Calculated properties

According to r²SCAN, a gallium-on-silicon substitution (Ga_Si) in B2 CoSi (substituted fraction x = 1/16) has a density of states within about 0.4 eV of the Fermi level of 0.351 states/eV per atom, a spin polarisation near the Fermi level of -47.03 %, a net spin moment of the cell of 14.69 μB and a largest spin moment on one atom of 0.974 μB. According to HSE12s, a neutral N interstitial in PtAg7 (Fm-3m) (32-atom cell) has a density of states within about 0.4 eV of the Fermi level of 0.228 states/eV per atom. At the GGA-PBEsol level, a neutral Mg-on-Se antisite (6-fold site) in Ba3MgY3Se8 (R-3m) (30-atom cell) shows a density of states within about 0.4 eV of the Fermi level of 0.319 states/eV per atom. According to vdW-DF-C09, a titanium-on-vanadium substitution (Ti_V) in Ir3VCa2 (P63/mmc, No. 194) (substituted fraction x = 1/6) has a density of states within about 0.4 eV of the Fermi level of 0.713 states/eV per atom. According to r²SCAN+SOC, W4C3Si (P63/mmc, No. 194) has a density of states within about 0.4 eV of the Fermi level of 0.544 states/eV per atom. According to r²SCAN+rVV10, an atomically thin sheet of SnW2Te2S2Se2 has a density of states within about 0.4 eV of the Fermi level of 0.304 states/eV per atom. At the HSE level, a zinc-on-indium substitution (Zn_In) in Sn2InMg9 (P4/mmm, No. 123) (substituted fraction x = 1/4) shows a density of states within about 0.4 eV of the Fermi level of 0.330 states/eV per atom. At the r²SCAN level, a neutral palladium vacancy (V_Pd) in Zn5PdSc2 (P21/m, No. 11) (32 atoms per supercell) shows a density of states within about 0.4 eV of the Fermi level of 0.421 states/eV per atom. At the GGA-PBEsol level, an yttrium-on-indium substitution (Y_In) in CuAl2-type In2Ag (substituted fraction x = 1/16) shows a density of states within about 0.4 eV of the Fermi level of 0.387 states/eV per atom. According to DFT-LDA, SnInNi (F-43m, No. 216) has a density of states within about 0.4 eV of the Fermi level of 0.397 states/eV per atom. According to WC, a gold-on-arsenic substitution (Au_As) in Cu3AsS4 (P-43m, No. 215) (substituted fraction x = 1/4) has a density of states within about 0.4 eV of the Fermi level of 0.520 states/eV per atom. At the DFT-LDA level, a platinum-on-tantalum substitution (Pt_Ta) in TaS2 (R-3m, No. 166) (substituted fraction x = 1/8) shows a density of states within about 0.4 eV of the Fermi level of 0.478 states/eV per atom. At the HISS level, Cl substituting for Se in Sc5PSe4 (I4/m) (1 in 12) shows a density of states within about 0.4 eV of the Fermi level of 0.306 states/eV per atom. At the GGA-PBEsol level, a silicon-on-gallium substitution (Si_Ga) in GaMnCu2Se4 (I-42m, No. 121) (substituted fraction x = 1/4) shows a density of states within about 0.4 eV of the Fermi level of 0.319 states/eV per atom, a spin polarisation near the Fermi level of 68.29 %, a net spin moment of the cell of 17 μB and a largest spin moment on one atom of 3.949 μB. At the DFT-LDA level, Ba2Pt3PdGe4 (P-4m2) shows a density of states within about 0.4 eV of the Fermi level of 0.542 states/eV per atom. At the GGA-PBEsol level, TiV4W (F-43m) shows a density of states within about 0.4 eV of the Fermi level of 1.339 states/eV per atom.